DFT results

We ran GGA-PBEsol on beta-silicon nitride (ε_[11-20] = +1.2%, uniaxial) and found that its strain energy per atom is 1.441 meV per atom and its uniaxial stress (tension positive) is 3.762 GPa.

When SnGe2Te3 in P-3m1, No. 164 ((0001)-plane biaxial strain: +2%) is calculated with GGA-PBEsol, the strain energy per atom is 5.755 meV per atom and the ⟨σ_∥⟩ (tension positive) is 1.710 GPa.

When TiSi2O6 in C2 (-0.75% biaxial strain in the (001) plane) is calculated with rigid-ion Morse (force field), the strain energy per atom is 0.338 meV per atom and the ⟨σ_∥⟩ (tension positive) is -0.519 GPa.

When Sn2GeSiO8 in Cmmm, No. 65 (+4.5% equibiaxial strain in (001), other strain components zero) is calculated with GGA-PBE, the strain energy per atom is 47.63 meV per atom and the ⟨σ_∥⟩ (tension positive) is 13.62 GPa.

When InGaSb2 in P3m1, No. 156 ((10-10)-plane biaxial strain: -1%) is calculated with DFT-LDA, the strain energy per atom is 1.971 meV per atom and the ⟨σ_∥⟩ (tension positive) is -1.041 GPa.

When ScGe2NbO6 in Amm2, No. 38 ((001)-plane biaxial strain: -1%) is calculated with GGA-PBEsol, the strain energy per atom is 1.740 meV per atom and the ⟨σ_∥⟩ (tension positive) is -2.074 GPa.

When Ga5PAs4 in R3m (+1% biaxial strain in the (0001) plane) is calculated with PET-OMat-S (machine-learned potential), the strain energy per atom is 2.081 meV per atom and the ⟨σ_∥⟩ (tension positive) is 1.408 GPa.

We ran rSCAN on GaBP2 in R3m, No. 160 (ε_[0001] = +1%, uniaxial) and found that its strain energy per atom is 1.299 meV per atom and its uniaxial stress (tension positive) is 2.688 GPa.

We ran GGA-PBE on TaWC2 in P3m1, No. 156 (-3.6% strain along [1-100], no Poisson relaxation) (remark: doubtful) and found that its strain energy per atom is 15.75 meV per atom.

When CuAlC2O6 in R-3 (+1.5% biaxial strain in the (0001) plane, other dimensions held) is calculated with WC, the strain energy per atom is 4.515 meV per atom and the ⟨σ_∥⟩ (tension positive) is 5.144 GPa.

When SiGe7 in P-43m, No. 215 ((001)-plane biaxial strain: -1%) is calculated with Tersoff (force field), the strain energy per atom is 2.183 meV per atom and the ⟨σ_∥⟩ (tension positive) is -1.588 GPa.

We ran Buckingham (force field) on anatase TiO2 in I41/amd (-2.25% uniaxial strain along [001], other dimensions held) and found that its strain energy per atom is 3.776 meV per atom and its uniaxial stress (tension positive) is -4.807 GPa.

We ran GGA-PBE on BaTiO3 in Amm2 (+0.5% biaxial strain in the (001) plane) and found that its strain energy per atom is 0.512 meV per atom and its ⟨σ_∥⟩ (tension positive) is 1.467 GPa.

When fluorite-type CoSi2 in Fm-3m (+3% uniaxial strain along [110], other dimensions held) is calculated with GFN1-xTB (tight binding), the strain energy per atom is 8.917 meV per atom and the uniaxial stress (tension positive) is 6.599 GPa.

When MnFe2Co in R-3m (-2% uniaxial strain along [11-20]) is calculated with MACE-MPA-0 (machine-learned potential), the strain energy per atom is 1.462 meV per atom and the uniaxial stress (tension positive) is -2.602 GPa.

When WMo in Cmmm, No. 65 ((010)-plane biaxial strain: +1%) is calculated with PET-OMat-S (machine-learned potential), the strain energy per atom is 4.498 meV per atom and the ⟨σ_∥⟩ (tension positive) is 4.413 GPa.

When cubic potassium borohydride in F-43m, No. 216 (ε_[110] = -1%, uniaxial) is calculated with SevenNet-l3i5 (machine-learned potential), the strain energy per atom is 0.070 meV per atom and the uniaxial stress (tension positive) is -0.180 GPa.

When B2CS in R3m, No. 160 (+2.4% equibiaxial strain in (11-20), other strain components zero) is calculated with PET-MAD-S 1.6 (machine-learned potential), the strain energy per atom is 13.30 meV per atom and the ⟨σ_∥⟩ (tension positive) is 9.131 GPa.

We ran PET-OMat-S (machine-learned potential) on L12 Pt3Ga (ε_[111] = -0.75%, uniaxial) and found that its strain energy per atom is 0.618 meV per atom and its uniaxial stress (tension positive) is -1.755 GPa.

We ran GGA-PBE on In3AlAs4 in R3m, No. 160 (+1.5% equibiaxial strain in (0001), other strain components zero) and found that its strain energy per atom is 4.797 meV per atom and its ⟨σ_∥⟩ (tension positive) is 1.779 GPa.

When Ag5CuSn2 in Pmm2, No. 25 ([010]–[100] shear strain: +4.5%) is calculated with MACE-MPA-0 (machine-learned potential), the strain energy per atom is 2.008 meV per atom and the shearing stress (τ) is 0.766 GPa.

When Ge7Si3 in R3m (-1.6% biaxial strain in the (10-10) plane) is calculated with GGA-PBE, the strain energy per atom is 6.046 meV per atom and the ⟨σ_∥⟩ (tension positive) is -2.694 GPa.

We ran PET-OMat-S (machine-learned potential) on TiHfCN in P4/mmm, No. 123 ((001)-plane biaxial strain: +2%) and found that its strain energy per atom is 14.08 meV per atom and its ⟨σ_∥⟩ (tension positive) is 9.693 GPa.

We ran SevenNet-l3i5 (machine-learned potential) on ScLaBiFeO6 in R3, No. 146 (ε_[0001] = -0.75%, uniaxial) (remark: not the ground state) and found that its strain energy per atom is 0.237 meV per atom and its uniaxial stress (tension positive) is -0.767 GPa.